Calculated properties

1. Co₂ZrGe₂ (space group I4/mmm), +1.6% equibiaxial strain in (110): r²SCAN+rVV10 volume 14.6 Å^3/atom
2. TiPtGe (space group P6̄m2): DFT-PBEsol volume 15.1 Å^3/atom
3. D03 Cu₃Al, +1% [001] uniaxial strain: PET-OMAD-S (machine-learned potential) volume 12.0 Å^3/atom
4. ordered SnMgS₁.₅Se₀.₅ (space group Pmm2): DFT-r2SCAN volume 28.8 Å^3/atom
5. Zr₂Ag₃ (space group P4/nmm), -2% equibiaxial strain in (100): PET-MAD-S 1.6 (machine-learned potential) volume 19.3 Å^3/atom
6. LaCuAlGa2 (space group Fmm2): DFT-r2SCAN volume 19.2 Å^3/atom
7. BaMgInSn₂ (space group I4̄m2): SevenNet-0 (machine-learned potential) volume 31.1 Å^3/atom
8. MgSn₅ (space group R32): DFT (LDA) volume 24.9 Å^3/atom
9. ordered In₂.₅Ga₀.₅PBi₂ (space group C2): vdW-DF2 volume 37.3 Å^3/atom
10. ordered CdSe₀.₆Te₀.₄ (space group Imm2): DFT-r2SCAN (remark: doubtful: two programs disagree under PBEsol) volume 31.3 Å^3/atom
11. Sn₂P₂Te₅ (space group P3̄m1): rVV10 volume 29.8 Å^3/atom
12. ordered Mg₀.₅Zn₀.₅Sc₂O₄ (space group R3m): r²SCAN+D3(BJ)-ATM volume 11.7 Å^3/atom
13. TiCu2Sb (space group P4/mmm): HISS volume 15.3 Å^3/atom
14. Sn₄ZnTe₅ (space group I4): DFT-r2SCAN volume 31.1 Å^3/atom
15. Zr2WTa3 (space group R-3m): DFT-HSE06 volume 19.7 Å^3/atom
16. NaCuC₂ (space group P4/mmm), +1% [100] uniaxial strain: mBEEF volume 17.5 Å^3/atom